Crystal  Symmetry  Case  Method  Remark  Result
scandium aluminum silicide (Sc₂AlSi₂)  #71  -  MACE-MPA-0 (machine-learned potential)  -  shear modulus (Hill average) 67.64 GPa; Young's modulus (Hill average) 165.2 GPa; Poisson's ratio (Hill average) 0.221; longitudinal speed of sound in a polycrystal 7.594 km/s; transverse speed of sound in a polycrystal 4.543 km/s; elastic Debye temperature 576.0 K
neptunium iron silicide (NpFe₂Si₂)  #139  -  GGA-PBEsol  without LO-TO splitting  top optical phonon 431 cm⁻¹
H₃PO₄  #8  under 1 GPa  r2SCAN+D4  doubtful  hole mass (harmonic mean over directions) 2.850 m_e
Al₄N₂PAs  #8  with the lattice vectors of Ga₄N₂PAs  GGA-PBEsol  -  density of states within about 0.2 eV of the Fermi level 0.096 states/eV per atom
Ti-V-Mn compound TiV₃Mn₄  #12  -  GGA-PBEsol  -  net moment 0.05 μB per atom
AuPO₂  #6  -  PBEsol+D3  -  mean electron mass 0.90 electron masses
Nb-Co compound NbCo₈  #139  -  GGA-PBEsol  -  energy of formation 0.00 eV per atom
Mn-Fe-Pt-Ni compound MnFePtNi  #47  -  PET-OMat-S (machine-learned potential)  without LO-TO splitting  top optical phonon 262 cm⁻¹
potassium tin iodide (K₂SnI₆)  #14  -  r²SCAN  -  volume 42.6 Å³ per atom
Cd-Sc-Bi compound CdScBi  #129  -  MACE-MPA-0 (machine-learned potential)  -  shear modulus (Hill average) 20.43 GPa; Young's modulus (Hill average) 52.69 GPa; elastic constant C11 56.48 GPa; elastic constant C12 20.52 GPa; elastic constant C13 34.68 GPa; elastic constant C33 113.6 GPa
CdSbO₂F  #11  -  HSE06+D3  -  volume 15.7 Å³ per atom
iron aluminum oxide (FeAlO₄)  #14  -  BEEF-vdW  not the ground state  density of states within about 0.4 eV of the Fermi level 0.288 states/eV per atom; spin polarisation near the Fermi level -51.55 %; largest spin moment on one atom 2.070 μB
RuAl2B2  P4/mbm  -  PBEsol+SOC  -  density of states within about 0.2 eV of the Fermi level 0.237 states/eV per atom
GeMnSe₄  #12  -  optPBE-vdW  -  net moment 0.44 μB per atom
PdTeO₃  #11  (001) biaxial strain, ε = +2%  GW (G₀W₀@r2SCAN)  -  onset of strong absorption (10 per μm) 3.127 eV; reflectance at 589 nm 17.37 %; refractive index at 589 nm 2.429; extinction coefficient at 589 nm 0.000; refractive index at 193 nm 2.176; extinction coefficient at 193 nm 1.132
indium copper oxide (In₄CuO₇)  #12  under 16 GPa  PET-OMat-S (machine-learned potential)  -  volume 11.3 Å³ per atom